DFT results

1. trigonal CsAl(SO₄)₂ (P-3m1): r2SCAN meta-GGA mass density 3.15 g/cm3
2. tetragonal NaTlHgF₆ (P4₂nm): HSE06 hybrid DFT calculated band gap Eg 3.47 eV
3. double perovskite Sr₂GdSbO₆: r2SCAN meta-GGA θCW -0.79 K
4. rock-salt TlCl (Fm-3m): r²SCAN+rVV10 energy above the convex hull 39 meV per atom, energy of cohesion 3.01 eV per atom, mass density 6.18 g/cm3, SOC-corrected formation energy -1.087 eV per atom [measured: density 6.37 g/cm³ (NaCl structure); TlCl (Pm-3m): cohesive energy 117.5 kcal/mol (298 K); TlCl (cubic, Pm-3m): formation enthalpy -203.7 kJ/mol]
5. YbAuCd (Pnma): r2SCAN meta-GGA interband imaginary permittivity ε″ at 0.5 eV 95, interband imaginary permittivity ε″ at 0.75 eV 70, interband imaginary permittivity ε″ at 1 eV 41, interband imaginary permittivity ε″ at 1.25 eV 34, interband imaginary permittivity ε″ at 1.5 eV 23, interband imaginary permittivity ε″ at 2 eV 14
6. Zn2MoO4(TeO3) (P21): r2SCAN meta-GGA electron effective mass m* parallel to the reciprocal axis a* 2.4 m₀, c-axis electron effective mass 4.1 m₀, me* along b 4.2 m₀
7. orthorhombic CaAl₂S₄ (Pnma): r2SCAN meta-GGA energy above the convex hull 29 meV per atom, energy of cohesion 4.62 eV per atom, mass density 2.45 g/cm3
8. Ni2In-type SrH₂: r2SCAN meta-GGA E_form -0.62 eV per atom [measured: SrH2 (Pnma): formation enthalpy -182.4 kJ/mol (298 K)]
9. tetragonal ScTa₂Pt₉ (P4/mmm): r2SCAN meta-GGA interband imaginary permittivity ε″ at 3 eV 31, interband imaginary permittivity ε″ at 5 eV 8.8
10. tetragonal Mg₂PdIn₈ (P4/mmm): r2SCAN meta-GGA (remark: metallic, and in good metals electrons carry most of the heat) Pugh ratio (K/G) 4.06, longitudinal sound velocity 3.18 km/s, transverse speed of sound 1.37 km/s, average sound velocity 1.55 km/s, T_Debye 161 K, minimum lattice contribution to the thermal conductivity 0.40 W/mK
11. triclinic NaMg₂V₃O₁₀ (P-1): r2SCAN meta-GGA dNN(V–O) 1.64 angstrom, dNN(Mg–O) 2.03 angstrom, dNN(Na–O) 2.39 angstrom
12. tetragonal Fe₂Pd₃Au (P4/mmm): r2SCAN meta-GGA volume 14.6 Å3/atom
13. orthorhombic V₂Ni₃ (Cmcm): r2SCAN meta-GGA plasma energy 2.32 eV, vF,rms 1.84 ×10⁵ m/s, product of resistivity and mean free path 18.4 ×10⁻¹⁶ Ω m², minimum unscreened plasma frequency 1.50 eV, highest plasma frequency ωp in any direction 2.82 eV, ρλ along the most favorable axis 12.3 ×10⁻¹⁶ Ω m²
14. tetragonal AgZn₆Al (P4/mmm): r2SCAN meta-GGA mean net atomic charge of Ag from Bader analysis -0.35 e, mean net atomic charge of Zn from Bader analysis -0.07 e, mean net atomic charge of Al from Bader analysis 0.79 e
15. hexagonal ScV₆Sn₆ (P6/mmm): r2SCAN meta-GGA unscreened intraband plasma energy 2.13 eV, ħω of the lowest plasmon 16.46 eV, total solar absorptance of an opaque surface 47 %, luminous transmittance T_lum for a 10 nm thin film 30 %, width of the energy range where the principal components of Re ε differ in sign 0.00 eV, interband ε2 averaged over 800–2500 nm 39
16. rhombohedral Sr₂CoReO₆ (R-3): r²SCAN+U interband imaginary permittivity ε″ at 0.5 eV 12, interband imaginary permittivity ε″ at 0.75 eV 3.4, interband imaginary permittivity ε″ at 1 eV 0.25, interband imaginary permittivity ε″ at 1.25 eV 0.00, interband imaginary permittivity ε″ at 1.5 eV 0.00, interband imaginary permittivity ε″ at 2 eV 2.8
17. monoclinic GeCl₄ (P2₁/c): r²SCAN+rVV10 shifted to the HSE06 gap static index of refraction (electronic only) 1.71, optical permittivity ε_opt 2.94, refractive index at 589 nm 1.74, birefringence Δn at long wavelengths 0.003, optical birefringence at 589 nm 0.004, Abbe number Vd 42
18. hexagonal VWSe₂S₂ (P-6m2): r²SCAN+rVV10 shifted to the HSE06 gap calculated absorption edge offset above Eg 0.54 eV, direct absorption edge (α = 10 μm⁻¹) 1.42 eV, absorption coefficient at 589 nm from direct transitions 14 per μm, photovoltaic efficiency limit of a 0.5 μm film from direct optical transitions 14.6 %
19. TlCaVBr6 (C2/c): r²SCAN+U+rVV10 volume 32.9 Å3/atom
20. monoclinic Ni₃Rh₄Ir₂ (C2/m): r²SCAN+SOC magnetocrystalline anisotropy constant 2.57 MJ/m³, magnetocrystalline energy 0.62 meV per magnetic atom, magnetic anisotropy field HK 16 T, magnetic hardness parameter 4.49, upper bound on (BH)_max 32 kJ/m³, net spin magnetization 0.40 T
21. orthorhombic MgFeGaO₄ (Imma): r²SCAN+U magnetic moment 0.00 μ_B/atom
22. Pt8SiB2 (C2/m): r2SCAN meta-GGA silicon electric field gradient (Vzz) -3.11 ×10²¹ V/m², electric field gradient asymmetry η at the silicon nucleus 0.59, boron electric field gradient (Vzz) 0.32 ×10²¹ V/m², electric field gradient asymmetry η at the boron nucleus 0.86, magnitude of e²qQ/h at the B site 0.315 MHz, highest B NQR frequency 0.176 MHz
23. monoclinic Ba₃ScNp₂O₉ (Cm): r²SCAN+U calculated smallest valence-to-conduction band separation at the same k-point 1.56 eV, calculated band gap with SOC 1.31 eV
24. La6Bi3Sb2Te (C2/m): r²SCAN+rVV10 tellurium 5s band centre (filled states only, Fermi level at zero) -11.96 eV, Te 5p orbital occupancy per atom 4.5, tellurium 5p band centre (filled states only, Fermi level at zero) -3.72 eV
25. monoclinic KAgMgBr₄ (P2₁/m): r²SCAN+rVV10 volume 29.7 Å3/atom
26. K3Co(NO2)6 (Fm-3): r²SCAN+U Bader volume averaged over K sites 19.3 Å³, Bader volume averaged over Co sites 7.8 Å³, Bader volume averaged over N sites 6.8 Å³, Bader volume averaged over O sites 14.9 Å³
27. BaMnP (P4/nmm): r²SCAN+rVV10 bulk modulus 33 GPa
28. tetragonal YInV₂O₈ (I-4m2): r²SCAN+SOC VB spin splitting 0.00 meV, SOC-induced conduction-band spin splitting 0.00 meV
29. trigonal Mg₃Nb₆O₁₁ (P-3m1): r2SCAN meta-GGA mean net atomic charge of Mg from Bader analysis 1.75 e, mean net atomic charge of Nb from Bader analysis 1.69 e, mean net atomic charge of O from Bader analysis -1.40 e
30. tetragonal Nb₄MnRh₅ (P4/mmm): r2SCAN meta-GGA mean net atomic charge of Nb from Bader analysis 1.05 e, mean net atomic charge of Mn from Bader analysis 0.76 e, mean net atomic charge of Rh from Bader analysis -1.00 e
31. B2 LuAu (Pm-3m): r2SCAN meta-GGA reflectivity at 450 nm 31 %, reflectivity at 550 nm 43 %, reflectivity at 633 nm 65 %, reflectivity at 650 nm 71 %
32. tetragonal MnPd₅Zn₄ (P4/mmm): r2SCAN meta-GGA dNN(Pd–Zn) 2.63 angstrom, dNN(Mn–Pd) 2.72 angstrom